First-principles data

When AlB2 (space group P6/mmm) is calculated with r²SCAN, the T_lum (film thickness 10 nm) is 52 %.
When SrCaCu2Ge2 (space group P-3m1) is calculated with r²SCAN, the T_lum (film thickness 10 nm) is 32 %.
When rhombohedral BaPt₃ (space group R3̄m, no. 166) is calculated with r²SCAN, the T_lum (film thickness 10 nm) is 36 %.
We ran r2SCAN+rVV10 on rhombohedral niobium disulfide (space group R3̄m, no. 166) and found that its T_lum (film thickness 10 nm) is 57 %.